r2SCAN+rVV10 with HSE06 band edges gives the TiTe₂/1L BiOBr junction (remark: this method failed a lab check: a barrier's change between two contacts, against spectra) an electron Schottky barrier of 0.041 eV.
DFT (r2SCAN) gives the a-Al₀.₇Si₀.₃O₀.₃₇N₀.₈₆/4H-SiC interface (remark: a learned potential made the glass) a gate insulator density ρ_ins of 2.993 g/cc and an insulator ε∞ of 3.777.
r2SCAN+rVV10 shifted to the HSE06 gap predicts that Cs₂Tl₂Se₃ (space group C2/m) has a real refractive index (589 nm) of 2.04.
r2SCAN+rVV10 gives C31H24N9O (space group P1) a NN C–H separation of 1.08 angstrom, a NN C–N separation of 1.16 angstrom, a shortest C–C bond length of 1.36 angstrom and a NN C–O separation of 1.42 angstrom.
DFT (r2SCAN) gives AlPO₄ (space group P2₁) (remark: signs depend on the cell's orientation) a linear electro-optic coefficient r43 of 0.10 pm/V and a linear electro-optic coefficient r61 of 0.07 pm/V.
DFT (r2SCAN) gives Li₂CuP₂O₇ (space group C2/c) (evaluated at temperature T = 300 K) a frequency at 90% cumulative lattice thermal conductivity of 207 cm⁻¹.
DFT (r2SCAN) gives Sc₃SeS₂ (space group Immm) a width of the transparency window above the plasmon of 0.00 eV.
r2SCAN + SOC gives AlRuO₄ (space group P2₁/c) a Ru orbital magnetic moment (spin quantization axis along b) of -0.010 μ_B and an orbital moment of Ru with magnetisation in the [−0.77 0 1] direction of -0.010 μ_B.